At the HSE06 hybrid DFT level, a two-dimensional (2D) nanosheet of Cl2 Pb1 (uniaxially strained by +1% along a shortest lattice vector, transverse dimensions unchanged) shows an E_vac − E_VBM of 7.90 eV.